According to transition-state theory on HSE06-D3(BJ)//r2SCAN+rVV10, the reaction [C2H3O2]* + MoO2Br2 → Br* + [C2H3O2]MoO2Br at a full inhibitor layer of acetic acid (bound by AcOH + OH* → C2H3O2* + H2O; 3.4 per nm²) on a-SiO2 (4.1 OH/nm²) (in-plane cell area 1.45 nm², pressure of the gas 10 Pa) (remark: not checked against measurements; a higher saddle may lie on the way; an unconfirmed saddle; one patch of a glass that a learned potential made; the by-product is still bonded; the slab has a lower form; with estimated vibrations) has a log10(r_net / s⁻¹) per site at 250 °C, competing reactions neglected of -10.1, a log10(r_net / s⁻¹) per site at 400 °C, competing reactions neglected of -8.1 and a log10(r_net / s⁻¹) per site at 550 °C, competing reactions neglected of -6.8.